Calculated properties

With LDA, we obtain for ordered Sn₀.₁₂₅Ge₀.₁₂₅Si₀.₇₅ [Cm] a mixing energy relative to SnSi₃ and GeSi₃ in the C2/m structure of -0.470 meV per atom and a frequency of the highest optical mode at Γ in the computed cell of 509.8 cm^-1.